Computed values

With HSE06 + SOC, we obtain for mobile holes (h⁺) in orthorhombic InGaN2 in Pmc21 a highest power factor over relaxation time (300 K) of 10 ×10¹⁰ W/(m K² s), a highest power factor over relaxation time (600 K) of 32 ×10¹⁰ W/(m K² s) and a highest power factor over relaxation time (900 K) of 56 ×10¹⁰ W/(m K² s). Calculations on conduction electrons in orthorhombic Sr4SbNTe in Cmcm with r2SCAN + SOC (remark: The undoped crystal's own electrons and holes change the coefficient by 10 μV/K or more up to 10¹⁸ per cm³ at 900 K, and the second set's often at heavier doping and lower temperature too. Those values hang on the gap, and on giving electrons and holes the same relaxation time. r2SCAN usually makes a gap too narrow. HSE06 gives these bands a gap of 1.09 eV) yield a highest power factor over relaxation time (300 K) of 2.8 ×10¹⁰ W/(m K² s), a highest power factor over relaxation time (600 K) of 7.5 ×10¹⁰ W/(m K² s) and a highest power factor over relaxation time (900 K) of 13 ×10¹⁰ W/(m K² s). Calculations on mobile holes (h⁺) in rhombohedral LaAgO2 in R-3m with HSE06 + SOC yield a highest power factor over relaxation time (300 K) of 36 ×10¹⁰ W/(m K² s), a highest power factor over relaxation time (600 K) of 53 ×10¹⁰ W/(m K² s) and a highest power factor over relaxation time (900 K) of 65 ×10¹⁰ W/(m K² s). Calculations on conduction electrons in triclinic Na3H5Se4O16 in P-1 with r2SCAN + SOC yield a highest power factor over relaxation time (300 K) of 3.2 ×10¹⁰ W/(m K² s), a highest power factor over relaxation time (600 K) of 8.9 ×10¹⁰ W/(m K² s) and a highest power factor over relaxation time (900 K) of 15 ×10¹⁰ W/(m K² s). Calculations on mobile holes (h⁺) in yavapaiite-type BaSn(PO4)2 with HSE06 + SOC yield a highest power factor over relaxation time (300 K) of 13 ×10¹⁰ W/(m K² s), a highest power factor over relaxation time (600 K) of 24 ×10¹⁰ W/(m K² s) and a highest power factor over relaxation time (900 K) of 29 ×10¹⁰ W/(m K² s). With r2SCAN + SOC, we obtain for electrons in LuGaO3 in P63cm a highest power factor over relaxation time (300 K) of 2.4 ×10¹⁰ W/(m K² s), a highest power factor over relaxation time (600 K) of 7.0 ×10¹⁰ W/(m K² s) and a highest power factor over relaxation time (900 K) of 13 ×10¹⁰ W/(m K² s). With r2SCAN + SOC, we obtain for conduction electrons in monoclinic CaTi(PO4)2 in C2/m a highest power factor over relaxation time (300 K) of 17 ×10¹⁰ W/(m K² s), a highest power factor over relaxation time (600 K) of 21 ×10¹⁰ W/(m K² s) and a highest power factor over relaxation time (900 K) of 21 ×10¹⁰ W/(m K² s). Calculations on holes in Y4C7 in P21/c with HSE06 + SOC yield a highest power factor over relaxation time (with a coefficient of at least 100 microvolt per K, 600 K) of 13 ×10¹⁰ W/(m K² s).